Calculated properties

crystal; space group; system; method; remark; result; experiment
Ag5In3O4; C2/m; -; PET-OMat-S (machine-learned potential); -; atomic volume 20.0 Å³/atom; -
γ-Co2O4Si; -; -1.5% (001) biaxial strain; rigid-ion Morse (force field); -; "strain energy per atom 4.187 meV atom⁻¹; mean biaxial stress (tension positive) -4.761 GPa"; -
CdSe3Te3Zn5; P3m1; -; GGA-PBEsol; -; formation energy per atom -0.48 eV/atom; -
LiMn11O17; R3m; -; r2SCAN meta-GGA; -; maximum spin magnetic moment on a single atom 4.420 μ_B; -
Cu3Ni; Fm-3m; -; EAM (force field); -; atomic volume 12.4 Å³/atom; -
CuRu; P-6m2; -; GGA-PBEsol; -; "mean density of states in a window of roughly ±0.2 eV centred on EF 1.228 states/eV per atom; mean magnitude of the group velocity on the Fermi surface 3.709 10⁵ m/s"; -
Mg2Zn2Se3Te; Cm; -; revPBE; -; electron effective mass 0.14 m_0; -
C3NTa4; Pm-3m; -; r2SCAN meta-GGA; -; "arithmetic mean of the Voigt and Reuss shear moduli 217.8 GPa; Hill-averaged Young's modulus 539.5 GPa; elastic stiffness constant C11 782.8 GPa; elastic stiffness constant C12 124.4 GPa; elastic stiffness constant C44 164.2 GPa; Poisson's ratio νH in the Hill approximation 0.238"; -
AlCo; R-3m; +0.5% (0001) biaxial strain; DFT-LDA; -; "mean density of states in a window of roughly ±0.2 eV centred on EF 0.918 states/eV per atom; mean magnitude of the group velocity on the Fermi surface 2.553 10⁵ m/s; spin polarisation of the electronic states near the Fermi level -39.38 %; maximum spin magnetic moment on a single atom 1.253 μ_B"; -
α-cristobalite SiO2; P43212; -2% uniaxial strain along [110]; PBE0@PBE; -; calculated bandgap energy 8.06 eV; unstrained SiO2 (phase not stated): band gap = 9.0 eV (indirect)
PdCoGe2; Pmn21; -; rSCAN; -; mean density of states in a window of roughly ±0.2 eV centred on EF 0.345 states/eV per atom; -
CoFe2Ni2; I4mm; -; EAM (force field); doubtful: it relaxed to a cell whose proportions differ from the given one's by over 8%; "elastic stiffness constant C44 112.5 GPa; Poisson's ratio νH in the Hill approximation 0.366"; -
NiHgF3; Pm-3m; -; MACE-MPA-0 (machine-learned potential); -; atomic volume 13.5 Å³/atom; -
CaHf2O6Sn; Amm2; -; DFT-LDA; -; orientationally averaged effective hole mass (harmonic average) 1.452 m_0; -
Al2CaO6Ti; R32; -; MACE-MPA-0+D3(BJ) (machine-learned potential); -; atomic volume 9.7 Å³/atom; -
Ga2InN3; Cm; -3% (001) biaxial strain; GFN1-xTB (tight binding); -; "strain energy per atom 12.19 meV atom⁻¹; mean biaxial stress (tension positive) -4.717 GPa"; -
CTiW; P3m1; -; r2SCAN meta-GGA; -; "lattice constant a 3.001 Å; unit-cell parameter c 4.821 Å; density 10.76 g/cc; ⟨dNN⟩ 2.119 Å; shortest Ti–neighbor distance in the first coordination shell 2.114 Å; first-shell Ti bond distance (max.) 2.114 Å"; -
SrCdVO4; I4mm; -; GGA-PBE; -; "mean density of states in a window of roughly ±0.2 eV centred on EF 0.345 states/eV per atom; spin polarisation of the electronic states near the Fermi level 80.41 %; maximum spin magnetic moment on a single atom 0.630 μ_B"; -
AsGeNZn; P3m1; -; SCAN; doubtful: it includes the strain energy of another functional's geometry; formation energy per atom 0.31 eV/atom; -
Mo3S8W; Pmm2; -1.5% (010) biaxial strain; PBE+D3(BJ); -; "strain energy per atom 7.567 meV atom⁻¹; mean biaxial stress (tension positive) -4.569 GPa"; -
GeHfSi; Fdd2; -; r2SCAN+rVV10; doubtful: it includes the strain energy of another functional's geometry; formation energy per atom -0.46 eV/atom; -
Hf2N5Zr3; C2/m; -1.2% (010) biaxial strain; GGA-PBEsol; -; "first-shell Hf bond distance (max.) 2.255 Å; εzz (z normal to the (010) plane) 0.903 %"; -
w-AlN; -; -0.8% strain applied along the [11-20] axis; GGA-PBEsol; -; mean transverse normal strain 0.202 %; -
AlAs3In3Sb; P3m1; -; PET-MAD-S 1.6 (machine-learned potential); -; formation energy per atom -0.33 eV/atom; -